Pd3In7 (Im-3m), (111) surface, ending in In over Pd3In3 by r2SCAN => outward relaxation of surface In atoms relative to the slab center -0.36 Å